Simulation summary

According to HSE06 hybrid DFT, a native O interstitial in alpha-Al2O3 in #167 (charge -1, spin 1/2, about C2 symmetry, nucleus: Al with 6 O at 1.86 to 1.99 Å, 2.78 Å from the atom with the most spin, mean of 2 alike) (remark: this charge is never the stable one; the isotropic part lacks core polarization) has a smallest-magnitude principal value of the ²⁷Al hyperfine tensor of 0.49 MHz, a ²⁷Al principal hyperfine constant Aii (middle in magnitude) of -1.05 MHz and a ²⁷Al principal hyperfine constant Aii (largest in magnitude) of -1.20 MHz.
At the HSE06 hybrid DFT level, the vacancy-H pair (V_Al–H_i) in AlN (charge 0, spin 1, about Cs symmetry, nucleus: Al with 4 N at 1.83 to 1.92 Å, 3.15 Å from the atom with the most spin, mean of 2 alike) (remark: the isotropic part lacks core polarization) shows a smallest-magnitude principal value of the ²⁷Al hyperfine tensor of -3.94 MHz, a ²⁷Al principal hyperfine constant Aii (middle in magnitude) of -4.21 MHz and a ²⁷Al principal hyperfine constant Aii (largest in magnitude) of -4.80 MHz.